Calculated properties

Formula  Space group  System  Theory  Remark  Result
Hf₂PdAu₃  P4mm  -  DFT-PBEsol  -  electronic DOS in a window of about ±0.4 eV centered on the Fermi energy 0.317 states/eV per atom; highest Γ-point phonon frequency of the simulation cell 167.6 cm^-1
Y₃AlN  Pm-3m  -  DFT-r2SCAN  -  electronic DOS in a window of about ±0.4 eV centered on the Fermi energy 0.379 states/eV per atom; highest Γ-point phonon frequency of the simulation cell 433.3 cm^-1
Co₅Ge  P2/m  -  DFT-r2SCAN  -  electronic DOS in a window of about ±0.4 eV centered on the Fermi energy 0.714 states/eV per atom; spin polarization near the Fermi level -53.21 %; maximum atom-resolved spin moment 1.795 μB
Ti2Co3NiAl6  I4mm  at 3 GPa  DFT-r2SCAN  -  electronic DOS in a window of about ±0.4 eV centered on the Fermi energy 0.565 states/eV per atom
VMo₂S₄  C2/m  -  DFT-HSE06  not the ground state  electronic DOS in a window of about ±0.4 eV centered on the Fermi energy 0.189 states/eV per atom; spin polarization near the Fermi level 2.01 %; maximum atom-resolved spin moment 2.484 μB
ScTi5  P-62m  -  DFT-HSE06  -  electronic DOS in a window of about ±0.4 eV centered on the Fermi energy 0.631 states/eV per atom
Y2GeCl2  C2/m  -  DFT (LDA)  -  electronic DOS in a window of about ±0.4 eV centered on the Fermi energy 0.189 states/eV per atom
Sn₄Se₃S₃  P2/m  -  rVV10  -  electronic DOS in a window of about ±0.4 eV centered on the Fermi energy 0.466 states/eV per atom; highest Γ-point phonon frequency of the simulation cell 237.9 cm^-1; energy relative to the composition-weighted average of Sn₂Se₃ and Sn₂S₃ in their R-3m forms 6.723 meV atom⁻¹
SrNiC  P4₂/mmc  -  DFT-HSE06  -  electronic DOS in a window of about ±0.4 eV centered on the Fermi energy 0.342 states/eV per atom; highest Γ-point phonon frequency of the simulation cell 750.4 cm^-1
paramontroseite vanadium dioxide  Pnma  biaxial ε_∥ = -2%, (001) plane  PBEsol+U  -  electronic DOS in a window of about ±0.4 eV centered on the Fermi energy 0.140 states/eV per atom; spin polarization near the Fermi level 99.93 %; maximum atom-resolved spin moment 1.092 μB
BaCuAgVS₄  C2  -  DFT (LDA)  -  electronic DOS in a window of about ±0.4 eV centered on the Fermi energy 0.363 states/eV per atom; spin polarization near the Fermi level 75.29 %; maximum atom-resolved spin moment 0.933 μB
GaAs₂  Pa-3  -  DFT-PBEsol  doubtful  electronic DOS in a window of about ±0.4 eV centered on the Fermi energy 0.540 states/eV per atom
Ti₄Ta₄SiGe₃  Amm2  -  DFT-r2SCAN  -  electronic DOS in a window of about ±0.4 eV centered on the Fermi energy 0.567 states/eV per atom
Y3Sc5O4  C2  -  DFT-r2SCAN  -  electronic DOS in a window of about ±0.4 eV centered on the Fermi energy 0.620 states/eV per atom
InGa₂N₂As  Imm2  -  SCAN  -  electronic DOS in a window of about ±0.4 eV centered on the Fermi energy 0.104 states/eV per atom
Sc₂SiO₂  I4/mmm  -  DFT-r2SCAN  -  electronic DOS in a window of about ±0.4 eV centered on the Fermi energy 0.225 states/eV per atom; highest Γ-point phonon frequency of the simulation cell 724.8 cm^-1
CaCd₃Ru₂Zn₆  R3m  -  vdW-DF-cx  -  electronic DOS in a window of about ±0.4 eV centered on the Fermi energy 0.431 states/eV per atom
RuPdSi  P4/nmm  -  r2SCAN+rVV10  -  electronic DOS in a window of about ±0.4 eV centered on the Fermi energy 0.900 states/eV per atom
Ti₃RuCd₂  P4/mmm  -  DFT-PBEsol  -  electronic DOS in a window of about ±0.4 eV centered on the Fermi energy 0.930 states/eV per atom; spin polarization near the Fermi level -5.01 %; highest Γ-point phonon frequency of the simulation cell 293.4 cm^-1; maximum atom-resolved spin moment 0.542 μB
Sc₃SiC  Pm-3m  -  DFT-PBEsol  -  electronic DOS in a window of about ±0.4 eV centered on the Fermi energy 0.425 states/eV per atom
Sn2Te2S  C2/m  -  DFT-r2SCAN  -  electronic DOS in a window of about ±0.4 eV centered on the Fermi energy 0.406 states/eV per atom
MgAlB₄  P6/mmm  superlattice period 1 + 1  r2SCAN-L  -  electronic DOS in a window of about ±0.4 eV centered on the Fermi energy 0.110 states/eV per atom
Hf8In  I4/mmm  -  DFT (LDA)  -  electronic DOS in a window of about ±0.4 eV centered on the Fermi energy 1.078 states/eV per atom
In₄BiSb₂Se  I-42m  -  DFT-r2SCAN  -  electronic DOS in a window of about ±0.4 eV centered on the Fermi energy 0.278 states/eV per atom; highest Γ-point phonon frequency of the simulation cell 165.3 cm^-1; energy relative to the composition-weighted average of In₄Sb₃Se and In₄Bi₃Se in their I-42m forms -2.049 meV atom⁻¹
ZnGa3N4  P-43m  -  DFT-r2SCAN  -  electronic DOS in a window of about ±0.4 eV centered on the Fermi energy 0.443 states/eV per atom; highest Γ-point phonon frequency of the simulation cell 671.8 cm^-1; energy relative to the composition-weighted average of ZnN and GaN in their F-43m forms 21.13 meV atom⁻¹
HfZr₅Al₃N₃  Cm  using the HfZr₅Ga₃N₃ cell parameters  HSEsol  -  electronic DOS in a window of about ±0.4 eV centered on the Fermi energy 0.302 states/eV per atom
Au₆LiAg  Cmmm  -  mBEEF  -  electronic DOS in a window of about ±0.4 eV centered on the Fermi energy 0.254 states/eV per atom; energy relative to the composition-weighted average of Au₃Ag and Au₃Li in their I4/mmm forms 6.810 meV atom⁻¹
Pt4Ag  C2/m  -  DFT-HSE06  -  electronic DOS in a window of about ±0.4 eV centered on the Fermi energy 0.829 states/eV per atom
Pd₂AgGa  P4/mmm  -  DFT-PBEsol  -  electronic DOS in a window of about ±0.4 eV centered on the Fermi energy 0.293 states/eV per atom; highest Γ-point phonon frequency of the simulation cell 227.9 cm^-1
NbAg₂  P6/mmm  -  r2SCAN-L  -  electronic DOS in a window of about ±0.4 eV centered on the Fermi energy 0.431 states/eV per atom
Ca6AgAuAl4  I4/mmm  -  HSEsol  -  electronic DOS in a window of about ±0.4 eV centered on the Fermi energy 0.446 states/eV per atom
TaNbPt₂Pd₈  C2/m  -  HISS  -  electronic DOS in a window of about ±0.4 eV centered on the Fermi energy 0.380 states/eV per atom